{"compound": "glassy Zn0.7In0.2Mg0.1Ox", "method": "DFT-r2SCAN", "remark": "a learned potential made the glass", "zero-frequency dielectric constant": 12.4}
{"compound": "amorphous As25Ge20Ga15S40", "method": "r²SCAN+D3", "remark": "a learned potential made the glass", "formation energy per atom [eV per atom]": -0.262}
{"compound": "glassy Se0.7Te0.25Ag0.05", "method": "r²SCAN+rVV10", "remark": "a learned potential made the glass", "dens. [g/cc]": 5.041, "modulus of elasticity in tension [GPa]": 17.2, "average coordination number": 2.36, "average bond length d_avg [Å]": 2.559, "formation energy per atom [eV per atom]": 0.0912}
{"compound": "glassy silicon aluminum oxynitride (Si0.82Al0.18O0.622N0.859)", "method": "r²SCAN with HSE06's shift", "remark": "a learned potential made the glass", "calculated band gap energy by the Tauc method [eV]": 5.21, "refractive index n at λ = 633 nm": 1.841}
{"compound": "glassy Si0.64Zn0.36Ox", "method": "r²SCAN with HSE06's shift", "remark": "a learned potential made the glass", "calculated band gap energy by the Tauc method [eV]": 4.60, "refractive index n at λ = 633 nm": 1.597}
{"compound": "non-crystalline W0.5Ni0.32P0.18", "method": "DFT-r2SCAN", "remark": "a learned potential made the glass", "dens. [g/cc]": 14.19, "average coordination number": 11.8, "average bond length d_avg [Å]": 2.667, "formation energy per atom [eV per atom]": 0.0148}
{"compound": "glassy Si0.64B0.2Al0.16Ox", "method": "r²SCAN+rVV10", "remark": "a learned potential made the glass", "dens. [g/cc]": 2.289, "modulus of elasticity in tension [GPa]": 65.1, "average coordination number of the cations": 3.83, "average bond length d_avg [Å]": 1.602, "formation energy per atom [eV per atom]": -2.90}
{"compound": "amorphous Zr50Hf27La23 oxide", "method": "r²SCAN+rVV10", "remark": "a learned potential made the glass", "dens. [g/cc]": 6.706, "modulus of elasticity in tension [GPa]": 120, "average coordination number of the cations": 6.59, "average bond length d_avg [Å]": 2.226, "formation energy per atom [eV per atom]": -3.72}
{"compound": "glassy As0.45Te0.3Se0.2Ge0.05", "method": "r²SCAN with HSE06's shift", "remark": "a learned potential made the glass; this method failed a lab check: Tauc gap, between like materials", "calculated band gap energy by the Tauc method [eV]": 1.00}
{"compound": "amorphous Ca48Zr32Ti20", "method": "DFT-r2SCAN", "remark": "a learned potential made the glass", "dens. [g/cc]": 3.085, "average coordination number": 12.1, "average bond length d_avg [Å]": 3.484, "formation energy per atom [eV per atom]": 0.239}
{"compound": "glassy germanium-selenium (40 at.% Ge and 60 at.% Se)", "method": "r²SCAN with HSE06's shift", "remark": "a learned potential made the glass; this method failed a lab check: Tauc gap, between like materials", "calculated band gap energy by the Tauc method [eV]": 1.29}
{"compound": "amorphous As24Ge11.5Ga11S53.5", "method": "a learned potential", "dens. [g/cc]": 3.266, "number density n [atoms/nm³]": 38.45, "average coordination number": 2.754}
{"compound": "glassy Se0.6Ga0.25In0.15", "method": "r²SCAN with HSE06's shift", "remark": "a learned potential made the glass", "refractive index n at λ = 1550 nm": 2.642}
{"compound": "glassy silicon aluminum oxynitride (Si0.71Al0.29O0.412N0.962)", "method": "r²SCAN with HSE06's shift", "remark": "a learned potential made the glass", "calculated band gap energy by the Tauc method [eV]": 4.87, "refractive index n at λ = 633 nm": 1.901}
{"compound": "glassy germanium-silicon-tellurium-sulfur (10 at.% Ge, 20 at.% Si, 40 at.% Te and 30 at.% S)", "method": "r²SCAN+rVV10", "remark": "a learned potential made the glass", "dens. [g/cc]": 3.817, "modulus of elasticity in tension [GPa]": 16.0, "average coordination number": 2.62, "average bond length d_avg [Å]": 2.412, "formation energy per atom [eV per atom]": -0.249}
{"compound": "glassy Ge0.35Te0.27Sb0.2S0.18", "method": "r²SCAN with HSE06's shift", "remark": "a learned potential made the glass; this method failed a lab check: Tauc gap, between like materials", "calculated band gap energy by the Tauc method [eV]": 0.525}
{"compound": "glassy Pb0.5Bi0.15Ba0.1Te0.25Ox", "method": "r²SCAN with HSE06's shift", "remark": "a learned potential made the glass", "calculated band gap energy by the Tauc method [eV]": 2.98, "refractive index n at λ = 633 nm": 2.263}
{"compound": "glassy Al0.405Mg0.36Si0.235Ox", "method": "DFT-HSE06", "remark": "a learned potential made the glass", "calculated band gap (tail states included) [eV]": 5.21}
{"compound": "glassy silicon aluminum oxynitride (Si0.68Al0.32O1.455N0.257)", "method": "DFT-r2SCAN", "remark": "a learned potential made the glass", "zero-frequency dielectric constant": 5.81}
{"compound": "non-crystalline Mg0.69Ca0.31", "method": "DFT-r2SCAN", "remark": "a learned potential made the glass", "dens. [g/cc]": 1.696, "average coordination number": 12.4, "average bond length d_avg [Å]": 3.424, "formation energy per atom [eV per atom]": -0.00157}
{"compound": "glassy Te0.37S0.3Ge0.23Ag0.1", "method": "r²SCAN+rVV10", "remark": "a learned potential made the glass", "dens. [g/cc]": 4.866, "modulus of elasticity in tension [GPa]": 24.6, "average coordination number": 2.97, "average bond length d_avg [Å]": 2.552, "formation energy per atom [eV per atom]": -0.0705}
{"compound": "glassy Si0.46Al0.3Ca0.24Ox", "method": "r²SCAN with HSE06's shift", "remark": "a learned potential made the glass", "calculated band gap energy by the Tauc method [eV]": 6.44, "refractive index n at λ = 633 nm": 1.587}
{"compound": "amorphous Ti70Cu30", "method": "DFT-r2SCAN", "remark": "a learned potential made the glass", "dens. [g/cc]": 5.619, "average coordination number": 12.3, "average bond length d_avg [Å]": 2.804, "formation energy per atom [eV per atom]": 0.0472}
{"compound": "amorphous As29Ge11Se35Te25", "method": "DFT-r2SCAN", "remark": "a learned potential made the glass", "zero-frequency dielectric constant": 13.9}
{"compound": "amorphous Si73B27 oxide", "method": "r²SCAN+rVV10", "remark": "a learned potential made the glass", "dens. [g/cc]": 2.086, "modulus of elasticity in tension [GPa]": 47.4, "average coordination number of the cations": 3.72, "average bond length d_avg [Å]": 1.565, "formation energy per atom [eV per atom]": -2.85}
{"compound": "glassy S0.413Sb0.24Se0.232Ge0.115", "method": "r²SCAN+D3", "remark": "a learned potential made the glass", "formation energy per atom [eV per atom]": -0.209}
{"compound": "non-crystalline Ni0.63Si0.2B0.17", "method": "DFT-r2SCAN", "remark": "a learned potential made the glass", "dens. [g/cc]": 7.349, "average coordination number": 11.4, "average bond length d_avg [Å]": 2.392, "formation energy per atom [eV per atom]": -0.296}
{"compound": "glassy Zn0.79Ga0.16Hf0.05Ox", "method": "r²SCAN+rVV10", "remark": "a learned potential made the glass", "dens. [g/cc]": 5.731, "modulus of elasticity in tension [GPa]": 95.6, "average coordination number of the cations": 4.25, "average bond length d_avg [Å]": 1.968, "formation energy per atom [eV per atom]": -1.77}
{"compound": "glassy Te0.5Se0.34Si0.16", "method": "r²SCAN with HSE06's shift", "remark": "a learned potential made the glass; this method failed a lab check: Tauc gap, between like materials", "calculated band gap energy by the Tauc method [eV]": 0.927}
{"compound": "non-crystalline Co0.58Ni0.24B0.18", "method": "DFT-r2SCAN", "remark": "a learned potential made the glass", "dens. [g/cc]": 8.433, "average coordination number": 12.1, "average bond length d_avg [Å]": 2.403, "formation energy per atom [eV per atom]": 0.0355}
{"compound": "glassy Te0.47Ge0.34Sb0.19", "method": "r²SCAN+rVV10", "remark": "a learned potential made the glass", "dens. [g/cc]": 5.649, "modulus of elasticity in tension [GPa]": 27.7, "average coordination number": 2.97, "average bond length d_avg [Å]": 2.751, "formation energy per atom [eV per atom]": 0.0635}
{"compound": "glassy silicon boron oxynitride (Si0.76B0.24O1.144N0.49)", "method": "r²SCAN+rVV10", "remark": "a learned potential made the glass", "dens. [g/cc]": 2.412, "modulus of elasticity in tension [GPa]": 95.1, "average coordination number of the cations": 3.73, "average bond length d_avg [Å]": 1.618, "formation energy per atom [eV per atom]": -2.21}